Computed values

B2GP-PLYP-D3(BJ)//ωB97X-D3(BJ) run on the gas-phase dissociation Cr(C2Me2)(CO)4 → Cr(C2Me2)(CO)3 + CO, C2Me2: 2-butyne (remark: not checked against measurements; a ground state's spin is unsure) finished: dissociation energy at 0 K = 2.14 eV